CCSD(T)//ωB97X-D3(BJ) gives the reaction Co(CO)(NO)(PH₃)(g) + e⁻ → Co(CO)(PH₃)(g) + NO⁺(g) + 2e⁻ (remark: not checked against measurements; some of this molecule's thresholds have a large triples correction) a thermochemical onset at 0 K of 11.05 eV.
rev-vdW-DF2 gives an adatom of Li on free-standing monolayer 2H-WSe2 (remark: depends on the cell's size; a carrier spreads over the cell; such values missed their lab check) a (+1/0) defect level above the top of the valence band of 1.18 eV, a (+1/0) defect level below the bottom of the conduction band of 0.42 eV, an ε(+1/0) − E_vac of -4.14 eV, a (0/-1) defect level above the top of the valence band of 1.85 eV, a (0/-1) defect level below the bottom of the conduction band of -0.25 eV and an ε(0/-1) − E_vac of -3.47 eV.